DFT results

Formula, Symmetry, System, Functional, Remark, Fermi contact term of the ¹¹⁹Sn hyperfine interaction [MHz], Axial hyperfine parameter b(¹¹⁹Sn) in A∥ = a + 2b [MHz]
rutile SnO2, No. 136, "N-on-O substitution, charge 0, spin 1/2, about C2v symmetry, nucleus: Sn with 6 O at 2.04 to 2.07 Å, 4.7 Å from the atom with the most spin", PBEsol on HSE06 geometries, the isotropic part lacks core polarization, 33.8, 0.61